ZnBe2Te3 (Cmc21) | hybrid DFT (HSE06) | least vertical distance from the electrons' band to the next, near its edge, in HSE06, up to 5 eV 0.22 eV
ordered GeSe0.5S0.5 (P21/m) | hybrid DFT (HSE06) | least vertical distance from the electrons' band to the next, near its edge, in HSE06, up to 5 eV 0.58 eV | electron mass in the lightest direction within the layers in HSE06 1.07 mₑ | ratio of the heaviest to the lightest electron mass within the layers in HSE06 1.6
indium(III) selenide (P63mc) | hybrid DFT (HSE06) | least vertical distance from the electrons' band to the next, near its edge, in HSE06, up to 5 eV 0.00 eV | limited density-of-states mass of the electrons in HSE06 1.34 mₑ
InSiPS (Pmn21) | hybrid DFT (HSE06) | least vertical distance from the electrons' band to the next, near its edge, in HSE06, up to 5 eV 0.22 eV | limited density-of-states mass of the electrons in HSE06 0.71 mₑ